Calculated properties

Compound	Space group	System	Theory	Average distance from the dopant site to its 14 nearest neighbors [Å]	ΔV_atom/V_atom [%]
Mg6Ag5Sn	Immm	As_{Sn}, 1 out of 4	r²SCAN	3.106	-0.796